Simulation summary

Q: What does DFT-r2SCAN give for a Ga atom (bonded to 4 O; to 5 O without the defect; 2.23 Å from the defect) at an O vacancy (charge +2; the missing O was bonded to 3 Ga; nearest metals Ga at 2.1 Å, Ga at 2.1 Å, Ga at 2.2 Å, Ga at 3.1 Å and Ga at 3.1 Å) in Ga2O3 with an amorphous structure (remark: not checked against measurements; a learned potential made the glass; without the cell's charged background, about 0.2 eV higher per unit of positive charge; with the core hole its sign may differ)?
A: The initial-state gallium 1s core-electron binding energy minus its mean value in the film without defects is 0.24 eV and the initial-state Ga 1s core-level binding energy shift relative to the same atom in the defect-free structure is 0.72 eV.

Q: What does r2SCAN-D4//ωB97X-D3(BJ) give for InHF2 + H2 → InH2F + HF (gas-phase protonolysis)?
A: The ΔH_rxn at 298 K is 52.6 kJ/mol.

Task: estimate the DFT-HSE06 result for a Mg–Zr defect pair (Mg(Al)–Zr(Al)) in α-aluminium oxide (R-3c, no. 167) (in its lowest form at each charge) (remark: the supercell may bias an open shell's anisotropy; not checked against measurements).
Answer: (0/-1) charge transition level above the VBM at -1.5% hydrostatic volume change 6.637 eV, (0/-1) charge transition level above the VBM at +1.5% hydrostatic volume change 6.520 eV, (0/-1) charge transition level above the VBM at -2% biaxial strain in the (001) plane 6.635 eV, (0/-1) charge transition level above the VBM at +2% biaxial strain in the (001) plane 6.285 eV, thermodynamic transition level (0/-1) relative to the valence band maximum, uniaxial stress along [100] giving -1% strain, energetically preferred orientation 6.585 eV and thermodynamic transition level (0/-1) relative to the valence band maximum, uniaxial stress along [100] giving +1% strain, energetically preferred orientation 6.518 eV

Task: estimate the rev-vdW-DF2 result for the band of the Zr-O stretch of OH bonded to Zr (mixed with the motion of the slab's own bonds; one mode per cell) at the reacting site after the step Zr-O-H* + HfCl4 → Zr-O-HfCl3* + HCl (earlier: ZrCl4 binds at O-H and loses Cl as HCl, then H2O replaces the grafted group's Cl with OH, releasing HCl (three times)) on α-cristobalite SiO2(101) with 4.9 single silanols per nm² (1.6 nm² cell) (remark: not checked against measurements; the product may have lower forms; less sure, as it couples to atoms that were held).
Answer: surface-normal component of the infrared intensity per cell 0.0 km/mol

Task: estimate the r2SCAN with half a core hole result for the O atom (of those within 4 Å) whose 1s level changes most at an O vacancy (charge 0) in amorphous Ga-Zn oxide (Ga:Zn = 5:1) (remark: such values missed their lab check; a learned potential made the glass; some sites include a lasting rearrangement of the glass).
Answer: mean O K-edge absorption onset over 32 sites (cross-section threshold 0.25 Mb, 1 eV broadening, calibrated to the measured ZnO peak) 532.36 eV, lower end of the range of oxygen K-edge onsets across 32 sites (defined at 0.25 Mb, 1 eV spectral broadening, energy axis calibrated with the measured ZnO peak) 531.56 eV, upper end of the range of oxygen K-edge onsets across 32 sites (defined at 0.25 Mb, 1 eV spectral broadening, energy axis calibrated with the measured ZnO peak) 533.38 eV, 1σ dispersion in the onset position of the oxygen K absorption edge over 32 sites 0.47 eV, O K-edge XAS onset energy averaged over the 3 sites coordinated by 2 Ga (at a cross section of 0.25 Mb, broadened by 1 eV, aligned to the experimental ZnO peak) 531.78 eV and mean E_onset at the O K edge (14 sites bonded to 2 Ga + 1 Zn, threshold 0.25 Mb, broadening 1 eV, calibrated to expt. ZnO peak) 532.36 eV

Task: estimate the r2SCAN on HSE06 geometries result for a C–Ge defect pair (C(O)–Ge(Zr)) in monoclinic zirconium oxide (charge +1, spin 1/2, on the O site with 4 Zr at a mean 2.21 Å, about C1 symmetry, nucleus: C with 1 O at 1.41 Å, 1 Ge at 1.90 Å and 2 Zr at 2.33 to 2.72 Å, part of the defect and with the most spin) (remark: this charge is never the stable one; in a test radical the isotropic part was over 25% off the all-electron value).
Answer: ¹³C Fermi contact term a 170 MHz and dipolar ¹³C hyperfine coupling constant T (A∥ = a_iso + 2T) 70.3 MHz

Q: What does rev-vdW-DF2//r2SCAN+rVV10 give for the removal of one surface atom as H2O(g) on initially clean monoclinic HfO2(-111) with 5.3 HCl per nm² adsorbed (1.31 nm² cell) (remark: not checked against measurements; a rebuilt layer, which a real surface needn't reach; an upper bound)?
A: The removal energy at the easiest site found, with any ligands taken from the surface is 1.34 eV.

Q: What does PBEsol ΔSCF on r2SCAN+rVV10 geometries give for an O atom (in C4H10O3P; bonded to P, and to Mo of the surface; accepting an H bond from O) of reacted BuPO3H2 (split into C4H10O3P (on Mo) and H (on O)) on Mo(110)-(2×1)-O (θ = 1/2, 3-fold hollow sites) (coverage 0.55 per nm²) (remark: not checked against measurements; other products may be lower)?
A: The core-level O 1s binding-energy shift (relative to O bonded to P in gaseous BuPO3H2, after adding the adsorbate-free surface's work function) is -0.04 eV.

Q: What does DFT-r2SCAN give for Al3Sc (Pm-3m) (L12 structure, in uniaxial strain normal to (111), lateral lattice held)?
A: The energy relative to the unstrained structure at 1.2% tensile strain is 1.6 meV per atom, the energy relative to the unstrained structure at 3% tensile strain is 9.2 meV per atom, the energy relative to the unstrained structure at 6% tensile strain is 33.7 meV per atom, the energy relative to the unstrained structure at 9% tensile strain is 69.2 meV per atom, the energy relative to the unstrained structure at 12% tensile strain is 112.8 meV per atom and the energy relative to the unstrained structure at 15% tensile strain is 161.6 meV per atom.

Q: What does r2SCAN on r2SCAN+rVV10 geometries give for an unsupported (101) nanosheet comprising 6 cationic layers of t-Hf0.5Zr0.5O2 (P42/nmc) (indexed on a 3.6 × 3.6 × 5.2 Å cell, Hf and Zr in alternate planes, with 2 H2O taken up on each face, doped with 1 La for Hf and 1 interstitial H per 45 Å² cell, dopants in the second cation layer at the face with the higher vacuum level before doping) (remark: the same calculation in r2SCAN+rVV10 missed its lab check)?
A: The segregation energy relative to the film center (negative if favorable) is -0.498 eV per La.

Q: What does PBE0-D3(BJ)/SMD//B3LYP-D4 give for neutral Si–O bond hydrolysis in Si(OSiH3)(OH)2–OSiH3 (SiO2 cluster model) in water (no further explicit waters, etchant at 1 mol/L, associative path) (remark: this method missed its lab check; the change with temperature is unreliable)?
A: The log10 k (Eyring, per bond, k in s⁻¹, 80 °C, pure water) is -8.8 and the log10 k (Eyring, per bond, k in s⁻¹, 160 °C, pure water) is -5.8.

Task: estimate the DFT-r2SCAN result for an As dangling bond (backed by two Ga) with Se in place of the As near the interface of Al2O3 on As-terminated GaAs(001) (0.7 Å into the GaAs from interface 1, the upper As-terminated (001) face of GaAs against Al2O3) (remark: one site in one model; shallow levels aren't counted).
Answer: stable charge state for EF from EV to EC in GaAs 0.00 e

Task: estimate the HSE06+D3(BJ) result for an S vacancy decorated with 2 H atoms in the interfacial region of amorphous HfO2 on monolayer MoS2 (1.5 Å into the monolayer MoS2 from interface 1) (remark: one site in one model; its depth differs with its charge).
Answer: total spin magnetic moment (q = -1) 1 μ_B and peak single-atom spin from Hirshfeld population analysis, on Mo, in the -1 charge state 0.69 μ_B

Task: estimate the ωB97X-D3(BJ) result for gaseous YCp2H⁺ (doublet, rearranged, cation of: bis(cyclopentadienyl)hydridoyttrium).
Answer: zero-point energy correction 4.853 eV

Task: estimate the RPBE result for a single Au adatom at a type-A step edge (square microfacet) of Zn(0001).
Answer: energy change on moving from the terrace to the foot of the step -0.725 eV

Q: What does harmonic transition-state theory on optB88-vdW//rev-vdW-DF2 give for the reaction Ru(dmpd)2* → Ru(dmpd)* + dmpd* on Ru(10-11) (dmpd: 2,4-dimethylpentadienyl) (remark: the same calculation in rev-vdW-DF2 missed its lab check on barriers; the path may rise further; only an estimate, as no saddle converged)?
A: The log10(kf/s⁻¹) at 200 °C is 10.7, the log10(kf/s⁻¹) at 300 °C is 11.1, the log10(kf/s⁻¹) at 400 °C is 11.3 and the log10 of the reverse reaction rate per site in s⁻¹ at unit coverages and 300 °C is -21.3.

Q: What does non-spin-polarized r2SCAN+rVV10//rev-vdW-DF2 give for the reaction AlH2(N(CH3)2)* → AlH(N(CH3)2)* + H* on Ni2Al3(10-11) (remark: the same calculation in rev-vdW-DF2 missed its lab check; these minima needn't be the lowest)?
A: The ΔE‡_fwd relative to the local minimum adjoining the TS on the reactant side is 0.271 eV and the reverse barrier from the local minimum just after the transition state is 0.157 eV.

Task: estimate the DFT-PBEsol result for Na/Nb co-doped SrTiO3 perovskite (2 Na replacing Sr and 2 Nb replacing Ti per 8 f.u.) (one quasi-random cell, stress-free, space group P1, pseudocubic axes a ≤ b ≤ c) (remark: the same calculation in r2SCAN+rVV10 missed its lab check; functionals give different space groups; the cell is polar, so this may be a frozen ferroelectric's response; omits the quantum motion that keeps real SrTiO3 non-polar).
Answer: soft TO mode frequency for E ∥ a 32 cm^-1, frequency of the b-polarised soft phonon 88 cm^-1, soft phonon frequency for polarization along c 32 cm^-1, soft-mode share of the a-axis lattice permittivity 0.29, ratio of the soft-mode dielectric strength to the ionic permittivity along b 0.12 and relative weight of the soft mode in the phonon part of the permittivity (E ∥ c) 0.27

Q: What does r2SCAN+rVV10 give for BF3 on the fluorinated (111) surface of bixbyite In2O3 carrying 3.4 bridging F atoms per nm² (coverage 0.56 per nm², intact) (remark: not checked against measurements)?
A: The electronic adsorption energy ΔE_ads, exothermic negative is -1.88 eV.

Task: estimate the DD-PBE0 on HSE06 geometries result for an Al–Te defect pair (Al(Si)–Te(Si)) in diamond cubic silicon (Fd-3m, no. 227) (charge 0, spin 1/2, about C3v symmetry, nucleus: Si with 4 Si at 2.35 to 2.36 Å, 5.77 Å from the atom with the most spin, mean of 3 alike) (remark: the cell is far too small for this state; the isotropic part lacks core polarization).
Answer: isotropic HFCC of ²⁹Si -21.7 MHz and anisotropic part b of the silicon-29 hyperfine interaction (where A∥ = a + 2b) -0.19 MHz

Task: estimate the DFT-r2SCAN result for MgZnO2(Pmc21):Mo_Mg 6.25%, 1.3×10²¹ cm⁻³ (ordered alloy, periodic array of neutral dopants, at the undoped r2SCAN lattice, site symmetry 1) (remark: not checked against measurements; another form is close in energy, and other methods may prefer it).
Answer: average Mo nearest-neighbor distance 2.051 Å, distance from Mo to its closest neighboring atom 1.994 Å, length of the longest bond between molybdenum and its nearest neighbours 2.092 Å, Mo displacement from the substitutional site 0.35 Å, spin magnetic moment per dopant atom 3.02 μ_B and ⟨dNN⟩ of the replaced atom in the pure host 1.964 Å

Q: What does DFT-r2SCAN give for tantalum disilicide (P6222, no. 180) (C40 structure, in tension along [10-10], other stresses relaxed)?
A: The bond distance r_Ta–Si (bond with the largest elongation, ε_tensile = 0%) is 2.828 Å, the bond distance r_Ta–Si (bond with the largest elongation, ε_tensile = 1%) is 2.859 Å, the bond distance r_Ta–Si (bond with the largest elongation, ε_tensile = 2.5%) is 2.905 Å, the bond distance r_Ta–Si (bond with the largest elongation, ε_tensile = 5%) is 2.985 Å, the bond distance r_Ta–Si (bond with the largest elongation, ε_tensile = 7.5%) is 3.070 Å and the bond distance r_Ta–Si (bond with the largest elongation, ε_tensile = 10%) is 3.163 Å.

Task: estimate the r2SCAN+rVV10 on rescaled r2SCAN geometries result for P bound to the Au vacancy in purple gold (Fm-3m, no. 225) (P next to 8 Al) (remark: not checked against measurements; the lowest interstitial has a host atom off its site, which may take a high barrier to reach; in the undisturbed crystal it would dissolve less, bind to vacancies more strongly and perhaps move faster).
Answer: Eb of interstitial P to the vacancy (no ZPE, Eb > 0 for attraction) 3.84 eV and energy released when the vacancy captures an interstitial P atom (positive if exothermic, with r²SCAN zero-point correction) 3.84 eV

Q: What does DFT-HSE06 give for oxygen interstitial near the heterointerface of an amorphous Al2O3 film on amorphous InGa3Zn2O8 (0.8 Å into the amorphous InGa3Zn2O8 from interface 1, bonded to 1 O + 1 Zn at charge +1, bonded to 1 Al + 1 Ga + 1 Zn at charge -2) (remark: one site in one model; the defect moves or rebonds away from this site; its depth differs with its charge)?
A: The total spin magnetic moment (q = -1) is 1 μ_B, the nearest-neighbour distance of the O atom (O–Ga), q = -1 is 1.956 Å, the atomic charge of O in the intrinsic atomic orbital basis, charge state -1 is -0.55 e and the peak single-atom spin from Hirshfeld population analysis, on O, in the -1 charge state is 0.74 μ_B.

Q: What does r2SCAN+rVV10 give for a substrate-free film of 6 cation layers cut parallel to (0001) from a wurtzite-type AlN crystal (P63mc) (2×2 cell, with 1 × (Cl⁻ added on the positive face and H⁺ added on the negative face) per 33 Å² cell, faces named by its polarization as cut) (remark: not checked against measurements; the film left that phase as it relaxed, and what it became depends on the search; sensitive to the arrangement of H; the k-mesh can miss a band edge)?
A: The surface ionization energy at the positive end of the polarization is 7.79 eV, the ionisation potential at the negatively polarised face is 3.81 eV, the χ (P⁺ surface) is 5.17 eV, the electron affinity (EA) on the face with negative polarisation charge is 1.19 eV and the calculated energy band gap (counting any surface states) is 2.62 eV.

Q: What does PBEsol on HSE06 geometries give for Re on Zn's site in wurtzite ZnO (P63mc) (charge +2, spin 3/2, about Cs symmetry) (remark: another electronic state than HSE06's)?
A: The combined contribution of all oxygen atoms to the net spin magnetisation is 0.83 electrons, the combined contribution of all rhenium atoms to the net spin magnetisation is 1.91 electrons and the combined contribution of all zinc atoms to the net spin magnetisation is 0.26 electrons.

Task: estimate the RPBE result for Ti diffusing along the Rh(111)/TiN(111) CSL interface (N termination) (matched at 16:13 surface cells, rotated by 13.9°, TiN strained by -0.4% and -0.4%) (remark: the same calculation in r2SCAN missed its lab check; an idealized interface).
Answer: segregation energy, E_seg, with respect to the most stable bulk site in Rh (negative for attraction) -1.20 eV

Q: What does rev-vdW-DF2 give for the decomposition of chemisorbed or physisorbed CH2CH to surface-bound C2H2 and H on Al/Ru-terminated RuAl(110) (remark: not checked against measurements)?
A: The energy change of the surface reaction, each species adsorbed on its own is -0.78 eV.

Q: What does DFT-HSE06 give for a C–H defect pair (C(O)–H(i)) in HZO (Pc, no. 7) (on the O site with 2 Hf + 2 Zr neighbours at a mean 2.19 Å, net spin 1 μB at charge -2 and 0 μB at charge -3, in a metastable form at charge -2) (remark: one charge is never the lowest (negative U); such values missed their lab check)?
A: The 0 K emission peak width (FWHM) for capture of a CBM electron by the -2 charge state is 0.51 eV.

Q: What does HSE06 (relaxed in HSE06) give for an O vacancy occupied by a single H atom in amorphous In-Ga-Sn-O (In:Ga:Sn = 1:1:1) (Fermi level at the conduction band minimum, against ½O2 and ½H2) (remark: a learned potential made the glass; not checked against measurements)?
A: The σ(E_f) over sites, q = +1 is 0.22 eV.

Q: What does DFT-HSE06 give for Ga-site Ba in zinc-blende gallium antimonide?
A: The r_min(Ba–Sb), charge state q = +1 is 3.20 Å, the displacement of Ba from the lattice site in charge state +1 is 1.44 Å, the r_min(Ba–Sb), charge state q = 0 is 3.20 Å, the displacement of Ba from the lattice site in charge state 0 is 1.43 Å, the r_min(Ba–Sb), charge state q = -1 is 3.11 Å and the displacement of Ba from the lattice site in charge state -1 is 1.33 Å.

Q: What does DFT-r2SCAN give for an O atom (bonded to 4 In; 3.00 Å from the defect) at interstitial H (charge -1; as H on metal; nearest metals Ga at 1.8 Å, In at 2.1 Å, In at 2.4 Å, In at 3.3 Å and Ga at 3.5 Å) in amorphous In-Ga oxide (In:Ga = 1:2) (remark: such values missed their lab check; a learned potential made the glass; usually not the lowest form at this charge; includes a lasting rearrangement of the glass)?
A: The ¹⁷O quadrupolar coupling constant C_Q is 4.30 MHz and the electric field gradient asymmetry parameter is 0.25.